Simulation summary

- β-Ga2O3 [C2/m], In on Ga's site next to Li on Ga's site, charge -1, spin 1/2, on the Ga site with 4 O at a mean 1.84 Å and the Ga site with 6 O at a mean 2.00 Å, about C1 symmetry, nucleus: In with 6 O at 2.06 to 2.21 Å, part of the defect, 2.17 Å from the atom with the most spin: HSE06 (remark: the isotropic part lacks core polarization) isotropic ¹¹⁵In hyperfine coupling a -101 MHz, axial ¹¹⁵In hyperfine coupling b (A∥ = a + 2b) -3.21 MHz
- the reaction RuO4* → RuO3* + O* on Ru(10-15) precovered with 8.9 CO per nm², 1.35 nm² cell: rev-vdW-DF2 (remark: this method missed its lab check on clean surfaces' barriers; the barrier may be too high, as the path starts above the reactants' lowest state; the layer rearranges into a higher form than its reference, and a lower one may exist; the search may have missed a lower arrangement of the layer; the saddle is mainly another motion than the bond's breaking) energy of the transition state relative to the gas-phase reactant -3.81 eV, energy of the transition state less that on the clean surface, both relative to the gas 2.65 eV
- HfF4 in the amorphous phase, reaction Hf* + 4 F* + 3 Ga(NMe2)3(g) → Hf vacancy + HfF(NMe2)3(g) + 3 GaF(NMe2)2(g) at a top Hf atom (originally bonded to 6 F), 1.39 nm² surface cell: HSE06-D3(BJ)//r²SCAN+rVV10 (remark: r2SCAN+rVV10 missed its lab check on which materials etch; one site of one small amorphous model) overall reaction energy per atom removed 3.95 eV
- Si0.5Ge0.5(100)-(2×1):Cl surface with one Cl bonded to each dimer atom, one impact of a neutral 25 eV Kr atom, incidence normal to the surface, impact site 0.1 Å from the uppermost Si atom, passing 0.64 Å from Cl sitting 1.9 Å above the top and 0.10 Å from Si sitting at the top, target at 0 K, depths relative to the host's topmost atom, positive down: r²SCAN molecular dynamics (remark: one trajectory, not a mean) gain in potential energy (at 378.5 fs) 11.54 eV, gain in potential energy (at 546.4 fs) 11.05 eV
- Zr–O bond cleavage in Zr(OH)2F-OZr(OH)3 (a cluster model of ZrO2) by OH⁻ in aqueous solution, with 3 extra water molecules treated explicitly, 1 mol L⁻¹ etchant, via hydrolysis: ωB97M-V/SMD//B3LYP-D4 (remark: this method missed its lab check; includes the metal's uptake of water; the metal may hold too few waters; forms with a further bridge, which can be much lower, were left out) electronic energy of the reactant complex relative to the separated reactants -209.0 kJ/mol, electronic energy of the transition state relative to the separated reactants (Zr-O breaks) -165.0 kJ/mol
- amorphous mixed oxide of indium, gallium and zinc in the atomic proportions 2:3:1, In atom (neighbours O at 2.07, 2.11, 2.27 and 2.38 Å; H at 1.78 Å; nearest metal Ga at 3.28 Å; 1.65 Å from the defect) at an O vacancy holding one H (charge -1; as H on metal; the missing O was bonded to 2 In and 1 Ga; nearest metals In at 1.6 Å, Ga at 2.4 Å, In at 2.4 Å, Ga at 2.8 Å and Zn at 3.1 Å): LAK ΔSCF on r²SCAN geometries (remark: not checked against measurements; a learned potential made the glass; metals trap two of the electrons, and in HSE06 such forms are almost never as stable as charge +1; without the cell's charged background, about 0.2 eV higher per unit of positive charge) core-level In 3d binding-energy shift (relative to its element's mean in the defect-free film) -0.23 eV
- O vacancy with added H and F near the interface of nitrided SiO2 on the polar faces of 4H-SiC, d = 0.9 Å into nitrided a-SiO2, interface 1 (4H-SiC Si face, (0001)): HSE06 (remark: one site in one model; shallow levels aren't counted) stable charge with the Fermi level at the VBM of 4H-SiC 2 e, stable charge with the Fermi level at the CBM of 4H-SiC 0.00 e
- pristine p(2×2)-reconstructed Ge(100) with buckled dimers, C atom (in C4H12NSi; bonded to 3 H and C; one of 2 alike) of the adsorbed product of the step SiH2(NEt2)2 → SiH2(NEt2)* + NEt2*, surface concentration Γ = 0.78 nm⁻²: PBEsol ΔSCF on r²SCAN+rVV10 geometries (remark: its lab check passed, but had no case like this; the product may have lower forms) core-level C 1s binding energy (from the vacuum level of the adsorbate-free surface, calibrated to one measured line) 289.11 eV